Simulation summary

| crystal | space group | system | functional | remark | result |
|---|---|---|---|---|---|
| hexagonal Fe₆Ge₆Mg | No. 191 | neutral V_Ge (site 2 of 3), 39-atom cell | PBEsol | - | electronic density of states near the Fermi level (within about 0.4 eV) 0.751 states/eV per atom; spin polarization P close to the Fermi level -44.84 %; total spin moment m_s of the cell 24.76 μ_B; largest single-site spin moment (m_max) 1.543 μ_B |
| Ga2SeS | - | neutral S-on-Ga antisite (next to 1 Ga, 2 S and 1 Se) in a sheet, 32-atom cell | PBEsol | doubtful | electron affinity (EA) 5.24 eV |
| monoclinic AgCl₇Rb₂ | No. 12 | neutral V_Rb, 40-atom cell | r2SCAN+rVV10 | doubtful: the moment doesn't fit the electron count, so bands are partly filled on this k-mesh | total spin moment m_s of the cell 0.500 μ_B; largest single-site spin moment (m_max) 0.076 μ_B |
| FeNbGe2 | P4/nmm | (100) surface, 3.6 Å film | PBEsol | - | magnetic moment per atom 0.32 μB/atom |
| tetragonal NSb₂Sr₄ | No. 139 | - | r2SCAN | - | E_form -1.10 eV per atom |
| fluorite-type PtSn2 | Fm-3m | Mn substituting for Sn, 1 in 16 | LDA | - | electronic density of states near the Fermi level (within about 0.4 eV) 0.365 states/eV per atom; spin polarization P close to the Fermi level -1.71 %; total spin moment m_s of the cell 4.2 μ_B; largest single-site spin moment (m_max) 4.053 μ_B |
| D024 Pd₃Ti | - | W_Pd (site 2 of 2), 1 in 36 | SG4 | doubtful: it includes the strain energy of another functional's geometry | substitution energy E_sub 2.36 eV |
| tetragonal Ca₅CdCu₂ | No. 140 | neutral V_Cu, 32-atom cell | HSEsol | - | electronic density of states near the Fermi level (within about 0.4 eV) 0.598 states/eV per atom |